DFT results

With PBEsol, we obtain for Sn3Si [P-6m2] an E_f of 0.10 eV/atom.
Calculations on Ta2VC3 [C2/m] (C2/m order) with r2SCAN yield an E_f of -0.65 eV/atom.
Calculations on W4S5Se3 [P1] with PBE+D3(BJ) yield an E_f of -0.80 eV/atom.
With LDA, we obtain for monoclinic GaScO3 [C2/c, monoclinic] (remark: doubtful: it includes the strain energy of another functional's geometry) an E_f of -2.82 eV/atom.